{"formula": "orthorhombic TlCdAsSe3", "sg": "Pmn21", "xc": "r2SCAN", "G [GPa]": 8, "modulus of elasticity in tension [GPa]": 21}